Computed values

When BaVO3Br (Pnma, no. 62) is calculated with r²SCAN, the ΔHf is -2.77 eV per atom.
We ran r2SCAN+rVV10 on Nb14C6NTe7Se7 (P321, no. 150) and found that its ΔHf is -0.79 eV per atom.
We ran r²SCAN on LuIn3O6 (Ia-3, no. 206) and found that its ΔHf is -2.32 eV per atom.
When Fe6Al7 (R-3m, no. 166) is calculated with r²SCAN, the ΔHf is -0.22 eV per atom.
When MgBe2(PO4)2 (P-3c1, no. 165) is calculated with r²SCAN, the ΔHf is -2.75 eV per atom.
When ordered K0.5Li0.5YGeS3 (P-1, no. 2) is calculated with r2SCAN+rVV10, the ΔHf is -1.48 eV per atom.
When LiBi3O3SIF (P21/m, no. 11) is calculated with r2SCAN+rVV10, the ΔHf is -1.48 eV per atom.
When PbBi2O4 (I4/mmm, no. 139) is calculated with optB86b-vdW, the ΔHf is -1.12 eV per atom.